DFT results

Formula; Symmetry; Case; Functional; Remark; Result
Ta2NbCN2; Cm; -; WC; doubtful: it includes the strain energy of another functional's geometry; formation energy -1.01 eV/atom
LiMn3S4F2; P-3m1; +1% uniaxial strain along [11-20]; r2SCAN+rVV10; -; volume 15.9 Å³/atom
Zr2PbGeS6Se2; Cm; -; r2SCAN+D3(BJ); without LO-TO splitting; highest zone-center phonon 533 cm-1
indium gallium nitride (InGa4N5); I-4m2; -; DFT (PBEsol); -; formation energy -0.43 eV/atom
In3GaSe2S2; Cm; -; rVV10; -; formation energy -0.53 eV/atom
Pb3Sn2SeTe4; R-3m; +1.6% biaxial strain in the (11-20) plane, other dimensions held; PET-OMat-S (machine-learned potential); -; lowest optical phonon at the zone centre (negative if imaginary) -39.90 cm⁻¹
HfV2O4; I41/amd; -; DFT (LDA); doubtful: it includes the strain energy of another functional's geometry; formation energy -2.86 eV/atom
lithium strontium phosphide (LiSrP); P-6m2; -; GAM; -; volume 23.0 Å³/atom
Mg2Pb3S5; R-3m; +1% uniaxial strain along [1-100]; DFT (r2SCAN); -; "energy relative to the unstrained cell 0.495 meV/atom; uniaxial stress, positive in tension 0.687 GPa"
intermetallic TiWCoCu; Pmmm; +2% uniaxial strain along [001]; DFT (r2SCAN); -; lowest optical phonon at the zone centre (negative if imaginary) 136.5 cm⁻¹
cesium lithium sulfide (CsLiS); P6_3/mmc; -; PET-OMAD-S (machine-learned potential); -; volume 26.6 Å³/atom
cadmium tungsten nitride (Cd3WN4); I-42m; -; DFT (PBEsol); -; lowest optical phonon at the zone centre (negative if imaginary) 85.45 cm⁻¹
RhP; Pnma; -; DFT (PBEsol); -; "electron-phonon coupling constant λ 0.574; electrons' mean free path at 300 K 3.648 nm"
LaCu2Zn2; I4/mmm; +2% biaxial strain in the (110) plane; DFT (LDA); -; density of states within about 0.2 eV of the Fermi level 0.638 states/eV per atom
Ga4AlAsBi4; R3m; -; hybrid DFT (HSE06); -; calculated band gap 0.00 eV
palladium nickel germanide (PdNiGe); P4/nmm; -0.5% uniaxial strain along [001]; DFT (PBEsol); -; resistivity at 300 K 11.6 μΩ cm
magnesium lanthanum tantalum oxide (Mg2LaTaO6); R-3; -; AM05; doubtful; hole mass (harmonic mean over directions) 2.611 m_e
KAgZn3SO3; Cm; -; SevenNet-0 (machine-learned potential); -; formation energy -1.02 eV/atom
CsNaHgSe2; I-4m2; -; DFT (PBEsol); without LO-TO splitting; highest zone-center phonon 228 cm-1
Mo3SnS7Te; P3m1; -0.5% uniaxial strain along [1-100]; HISS+SOC; -; density of states within about 0.4 eV of the Fermi level 0.052 states/eV per atom
CsSrH2F; P4/mmm; -; DFT (PBEsol); -; "lowest optical phonon at the zone centre (negative if imaginary) 34.21 cm⁻¹; mean electronic relative permittivity 3.038; long-wavelength refractive index (mean over directions) 1.743; birefringence (extraordinary less ordinary index) -0.016"
intermetallic WNbMo4; P-3m1; -; OFR2; -; density of states within about 0.2 eV of the Fermi level 0.518 states/eV per atom
Ca4YScSe6; C2/m; -; hybrid DFT (HSE06); -; formation energy -2.05 eV/atom
Ge11C; P3m1; -; hybrid DFT (HSE06); -; formation energy 0.27 eV/atom